Calculated properties

r²SCAN gives Sr2GeO4 (strontium orthogermanate) in #139 (+2% biaxial strain parallel to (001), zero out-of-plane strain) an average nearest-neighbor distance ⟨d_NN⟩ of 2.088 angstrom, a shortest Ge–neighbor distance in the first coordination shell of 1.887 angstrom and a distance from germanium to the furthest atom in its first coordination sphere of 1.956 angstrom.